{"compound": "rhombohedral ScHfP2", "space_group": "R-3m, rhombohedral", "system": "(10-10) surface, t_film = 5.3 Å", "method": "r2SCAN", "E_surf [J/m^2]": 2.1}
{"compound": "Ta3Mo4", "space_group": "R-3m", "system": "(0001) surface, 13.0 Å film", "method": "EAM (force field)", "E_surf [J/m^2]": 2.7}
{"compound": "Cu2HgGeSSe3", "space_group": "Cm", "system": "(010) surface, 8.0 Å film", "method": "PBEsol", "E_surf [J/m^2]": 0.5}
{"compound": "tetragonal Fe3Co3Ni", "space_group": "I4mm, tetragonal", "system": "(1 1 0) surface, t_film = 6.9 Å", "method": "PBEsol", "E_surf [J/m^2]": 2.9}
{"compound": "orthorhombic FePt3Cu2", "space_group": "Cmmm, orthorhombic", "system": "(0 1 0) surface, t_film = 17.5 Å", "method": "HSE06", "remark": "doubtful: it includes the strain energy of another functional's geometry", "E_surf [J/m^2]": 2.0}
{"compound": "tetragonal Sc4ZrNi5", "space_group": "P4/mmm, tetragonal", "system": "(1 0 1) surface, t_film = 6.1 Å", "method": "HSE06", "remark": "doubtful: it includes the strain energy of another functional's geometry", "E_surf [J/m^2]": 1.8}
{"compound": "tetragonal BaPbCl4", "space_group": "P4/mmm, tetragonal", "system": "(1 0 1) surface, t_film = 8.2 Å", "method": "r2SCAN", "E_surf [J/m^2]": 0.2}
{"compound": "cubic Ta4SiSe8", "space_group": "F-43m, cubic", "system": "(0 0 1) surface, t_film = 5.2 Å", "method": "r2SCAN", "E_surf [J/m^2]": 0.3}
{"compound": "orthorhombic YRhGe", "space_group": "Pnma, orthorhombic", "system": "(1 1 0) surface, t_film = 3.6 Å", "method": "HSE06", "remark": "doubtful: it includes the strain energy of another functional's geometry", "E_surf [J/m^2]": 1.6}
{"compound": "orthorhombic CdZn4SeTe4", "space_group": "Imm2, orthorhombic", "system": "(1 0 0) surface, t_film = 6.4 Å", "method": "r2SCAN+D3(BJ)", "E_surf [J/m^2]": 0.5}
{"compound": "tetragonal MgAg2GeTe4", "space_group": "I-42m, tetragonal", "system": "(1 0 0) surface, t_film = 15.8 Å", "method": "SevenNet-l3i5 (machine-learned potential)", "E_surf [J/m^2]": 0.3}
{"compound": "tetragonal ScAuAg", "space_group": "I4mm, tetragonal", "system": "(1 1 0) surface, t_film = 7.4 Å", "method": "HSE06", "remark": "doubtful: it includes the strain energy of another functional's geometry", "E_surf [J/m^2]": 1.2}
{"compound": "tetragonal ordered Ba0.8Sr0.2Zn", "space_group": "P4/mmm, tetragonal", "system": "(1 1 0) surface, t_film = 11.2 Å", "method": "HSE06", "remark": "doubtful: it includes the strain energy of another functional's geometry", "E_surf [J/m^2]": 0.4}
{"compound": "CdZrF6", "space_group": "Fm-3m", "system": "(001) surface, 8.4 Å film", "method": "WC", "remark": "doubtful: it includes the strain energy of another functional's geometry", "E_surf [J/m^2]": 0.3}
{"compound": "trigonal Co2Ag", "space_group": "P-3m1, trigonal", "system": "(10-10) surface, t_film = 9.1 Å", "method": "PBEsol", "E_surf [J/m^2]": 1.4}
{"compound": "orthorhombic MoPd2", "space_group": "Cmcm, orthorhombic", "system": "(1 0 0) surface, t_film = 4.1 Å", "method": "vdW-DF3-opt1", "remark": "doubtful: it includes the strain energy of another functional's geometry", "E_surf [J/m^2]": 2.5}
{"compound": "tetragonal PuOCl", "space_group": "P4/nmm, tetragonal", "system": "(1 0 0) surface, t_film = 3.9 Å", "method": "PBEsol", "E_surf [J/m^2]": 0.4}
{"compound": "hexagonal Sc2RuAl3", "space_group": "P6_3/mmc, hexagonal", "system": "(10-10) surface, t_film = 13.7 Å", "method": "HSE06", "remark": "doubtful: it includes the strain energy of another functional's geometry", "E_surf [J/m^2]": 1.5}
{"compound": "orthorhombic LaRhIn2", "space_group": "Cmcm, orthorhombic", "system": "(0 0 1) surface, t_film = 15.8 Å", "method": "HISS", "remark": "doubtful: it includes the strain energy of another functional's geometry", "E_surf [J/m^2]": 1.3}
{"compound": "tetragonal RuCo4Ni2", "space_group": "I4mm, tetragonal", "system": "(1 0 0) surface, t_film = 6.3 Å", "method": "PET-OMat-S (machine-learned potential)", "remark": "doubtful: the cells may differ in a second way, such as a distortion that only some of them made, so their differences needn't come from the stated change", "E_surf [J/m^2]": 2.5}
{"compound": "tetragonal ZrPdAg", "space_group": "I4mm, tetragonal", "system": "(1 1 0) surface, t_film = 7.4 Å", "method": "rev-vdW-DF2", "remark": "doubtful: it includes the strain energy of another functional's geometry", "E_surf [J/m^2]": 1.6}
{"compound": "W2RuNi", "space_group": "I4/mmm", "system": "(100) surface, 3.8 Å film", "method": "r2SCAN", "E_surf [J/m^2]": 3.1}
{"compound": "monoclinic RbLiZnO2", "space_group": "C2/m, monoclinic", "system": "(1 1 0) surface, t_film = 12.7 Å", "method": "PBEsol", "E_surf [J/m^2]": 0.8}
{"compound": "Y3Sc7", "space_group": "C2/m", "system": "(100) surface, 8.3 Å film", "method": "r2SCAN", "E_surf [J/m^2]": 1.2}